First-principles data

We ran HSE06+D3(BJ) on CaThI4Br2 [C2, No. 5] and found that its GH is 8.38 GPa, its polycrystalline Young's modulus (Hill) is 21.62 GPa, its highest Gamma-point phonon wavenumber of the calculated cell is 217.1 cm⁻¹, its ΔE_mix vs. C2/m CaThI6 and C2/m CaThBr6 is 9.774 meV per atom and its Poisson's ratio (Voigt–Reuss–Hill average) is 0.289.
We ran PBEsol+DMFT on FePdAl2 [P4/mmm, No. 123] and found that its calculated band gap is 0.00 eV.
When Ga3B2As4Sb [Cm, No. 8] is calculated with r2SCAN, the atomic volume is 19.8 A^3/atom.
When Rb2HgZnF6 [Fm-3m] is calculated with PET-MAD-S 1.6 (machine-learned potential), the E_form is -2.53 eV/atom.